Task: estimate the r2SCAN result for triclinic CrCa7Sr8O16 (P-1, no. 2).
Answer: bulk elastic modulus 100 GPa

Q: What does r2SCAN give for the orthorhombic HgPt4La (130) surface (Cmmm, no. 65)?
A: The WF is 4.4 eV.

Q: What does HSE06 give for monoclinic NiBiNaTeO6 (Pc, no. 7)?
A: The E_form is -1.3 eV/atom.

Q: What does r2SCAN give for cubic InAuTi (F-43m, no. 216)?
A: The E_form is -0.4 eV/atom.

Q: What does PET-MAD corrected by r2SCAN+U, by classical dynamics give for monoclinic magnesium pyrovanadate (Mg2V2O7) (C2/m, no. 12) (element: O, temperature: 1200, vacancies: 2) (remark: an upper limit)?
A: The log₁₀ D*(O) (value or upper bound, 1200 K, 2% O vacancies, MD with a DFT-corrected MLIP) is -8.49 cm²/s and the base-10 logarithm of the partial ionic conductivity of oxygen at 1200 K with 2% of O sites unoccupied (value or upper bound) is -3.01 log₁₀ of S/cm.

Task: estimate the r2SCAN+U result for rhombohedral Pu6AuRb5Cl36 (R3, no. 146).
Answer: mean atomic volume 34 Å^3/atom

Task: estimate the HSE06 with spin-orbit coupling where it matters, averaged at 300 K, over all directions result for monoclinic ZrBe4N4 (C2/c, no. 15) (carriers: holes).
Answer: average hole effective mass (HSE06) 1.24 m_e

Task: estimate the r2SCAN result for the monoclinic HfCr2InK2Se8 (100) surface (C2, no. 5).
Answer: r²SCAN ΔE_ads(H) 0.10 eV, OH adsorption energy (r2SCAN) 0.68 eV and ΔE(H*) − ΔE(OH*) computed with r2SCAN -0.58 eV

Task: estimate the r2SCAN result for the cubic SnIrMg (111) surface (F-43m, no. 216).
Answer: E_surf 1.0 J m-2

Task: estimate the r2SCAN result for Y12O12(CN2)4TeSe (P-3m1).
Answer: mean atomic volume 15 Å^3/atom

Q: What does r2SCAN+rVV10 give for the tetragonal MgSrCl4 (001) surface (I41/a, no. 88)?
A: The E_surf is 0.4 J m-2.

Task: estimate the RPBE result for the (100) surface of Ca3ZnO (Pm-3m).
Answer: RPBE adsorption energy of N -1.45 eV

Q: What does r2SCAN+rVV10 give for rhombohedral W3Ba4O12 (R-3m, no. 166)?
A: The density is 8.19 g cm⁻³, the E_compound − E_competing phases is 29 meV/atom, the cohesive energy (E_coh) is 6.49 eV/atom and the density of states at the Fermi energy is 0.26 per eV per atom.

Task: estimate the r2SCAN result for monoclinic Ga8MgCa3O16 (Pm, no. 6).
Answer: density 5.65 g cm⁻³ and cohesive energy (E_coh) 5.12 eV/atom

Q: What does DD-RSH-CAM with spin-orbit coupling give for rhombohedral MgCaSe2 (R-3m, no. 166)?
A: The calculated band gap Eg is 3.8 eV.

Task: estimate the r2SCAN result for Ca3TeO6 (R-3).
Answer: E_form -2.6 eV/atom

Q: What does r2SCAN give for the hexagonal Ti3Mg5O8 (20-21) surface (P-6m2, no. 187) (remark: may be polar)?
A: The E_surf is 1.5 J m-2.

Task: estimate the r2SCAN result for orthorhombic Sc3SbO7 (C2221, no. 20).
Answer: net spin moment 0.0 Bohr magnetons per atom

Q: What does r2SCAN+rVV10 give for orthorhombic TiPbO4 (Pca21, no. 29)?
A: The net spin moment is 0.0 Bohr magnetons per atom.

Q: What does r2SCAN+rVV10 give for tetragonal GaLi5As2S (I-4m2, no. 119)?
A: The shear modulus of elasticity is 38 GPa and the Young's modulus E is 89 GPa.

Q: What does r2SCAN give for monoclinic Sc8Rb3S12 (C2/m, no. 12)?
A: The density is 3.34 g cm⁻³, the E_compound − E_competing phases is 12 meV/atom, the cohesive energy (E_coh) is 5.13 eV/atom and the density of states at the Fermi energy is 0.28 per eV per atom.

Q: What does r2SCAN give for the orthorhombic GaZnPtYb (001) surface (Pnma, no. 62) (remark: on (001), nearest to Ga and Yb)?
A: The DFT-r2SCAN reaction barrier for H2 dissociation starting from the free molecule and clean surface is 0.18 eV, the dissociation barrier of adsorbed H2 (r2SCAN) is 0.29 eV and the ETS for H2 dissociation in r2SCAN is 0.18 eV.

Q: What does r2SCAN+rVV10 give for the (112) surface of K2PbSnCl6 (P21/c)?
A: The E_surf is 0.2 J m-2.

Q: What does a fit to the RPA's screening (on r2SCAN's bands) give for rhombohedral Zn6HgO7 (R3, no. 146)?
A: The inverse screening length μ is 1.33 Å⁻¹.